{"formula": "Sr adatom on free-standing O-doped 1H-MoTe2 monolayer (one upper-face Te replaced by O)", "case": "adatom arriving from the upper side, at its relaxed position", "xc": "r²SCAN+rVV10", "Bader charge of Sr [e]": 1.55, "Hirshfeld moment of Sr [μB]": 0.00, "net spin moment [μB]": 0.0, "shortest Sr-O distance [Å]": 2.21, "shortest Sr-Te distance [Å]": 3.37, "shortest Sr-Mo distance [Å]": 3.54}
{"formula": "rhombohedral perovskite lanthanum aluminium oxide", "case": "complex formed by a N substitutional on O and a Sr substitutional on La, charge +2, atom: Sr with 11 O at 2.54 to 3.04 Å, 1 N at 2.64 Å and 2 Al at 3.16 to 3.21 Å, part of the defect", "xc": "DFT (r2SCAN)", "Bader charge of Sr (ground state) [e]": 1.62}
{"formula": "antiferrodistortive strontium titanium trioxide", "case": "Au substitutional on Ti, charge -1, atom: Sr with 12 O at 2.59 to 3.16 Å, 3.4 Å from the defect", "xc": "DFT (r2SCAN)", "Bader charge of Sr (ground state) [e]": 1.62, "change in the Bader charge of Sr (from the perfect crystal) [e]": -0.01}